| crystal | symmetry | case | theory | remark | maximum zone-center phonon frequency (no LO-TO splitting) [cm^-1] |
|---|---|---|---|---|---|
| MnPt₄ | I4/m, No. 87 | - | r2SCAN | not the ground state; without LO-TO splitting | 197 |
| In₂AgSn₂ | P3̄m1, No. 164 | - | PET-OMAD-S (machine-learned potential) | without LO-TO splitting | 134 |
| CoNiW₂As₄ | P3̄m1, No. 164 | - | SevenNet-l3i5 (machine-learned potential) | without LO-TO splitting | 257 |
| Au₃AsTe₄ | I4̄2m, No. 121 | +1.5% (001) biaxial strain | PBEsol | without LO-TO splitting | 169 |
| Sn₂O₃ | R3̄, No. 148 | under biaxial strain of +2.4% in the (0001) plane, other dimensions fixed | r2SCAN+rVV10 | without LO-TO splitting | 625 |
| MoGeSi | I4mm, No. 107 | - | HSE06 | without LO-TO splitting | 376 |
| BaLaCd₂Zn₂ | P3̄m1, No. 164 | - | PBEsol | without LO-TO splitting | 146 |
| Fe₂C | I4/mcm, No. 140 | - | r2SCAN | without LO-TO splitting | 458 |